DFT results

According to Boltzmann equation in the hybrid HSE06, lithium niobite (LiNbO2) has an off-diagonal fraction κOD/κL at 300 K from phonon Boltzmann transport at the HSE06 level of 1.14 %, a ratio of the largest to the smallest principal lattice thermal conductivity at 300 K calculated with the HSE06 hybrid functional of 5.15, a HSE06 lattice thermal conductivity along the least conductive direction at 300 K of 4.68 W/mK, an average frequency-normalised phonon broadening at 300 K at the HSE06 level of 1.8 % and an orientationally averaged κph at T = 300 K from the BTE with HSE06 force constants of 17.62 W/mK.